With RPBE-D3//r2SCAN+rVV10, we obtain for C₂H₄ adsorbate on the (0001) surface of α-quartz SiO₂ with a geminal silanol coverage of 9.7 per nm² (molecularly adsorbed at 0.70 per nm²) (remark: the same calculation in r2SCAN+rVV10 missed its lab check) an E_ads (negative for stable adsorption) of -0.21 eV. With RPA+rSE@PBEsol//r2SCAN+rVV10, we obtain for SiCl₄ on OH-terminated Si(111), all top-layer Si dangling bonds capped by OH (molecularly adsorbed at 0.87 per nm²) (remark: not checked against measurements; an idealized termination) an E_ads (negative for stable adsorption) of -0.32 eV. Calculations on Hf(NMe2)4 adsorbed on chlorinated monoclinic HfO2(-111), with 2.3 terminal Cl and 6.9 bridging Cl per nm² (molecularly adsorbed at 0.76 per nm²) with RPA@PBEsol//r2SCAN+rVV10 (remark: not checked against measurements) yield an E_ads (negative for stable adsorption) of -0.44 eV. With r2SCAN+rVV10, we obtain for atomic Cl adsorbed on hydroxylated α-Al2O3(0001), with 15.3 bridging OH per nm² (adsorbate density 0.73 nm^-2) (remark: not checked against measurements) an E_ads (negative for stable adsorption) of -1.10 eV and an adsorption energy referenced to half a gas-phase Cl₂ molecule of 0.21 eV.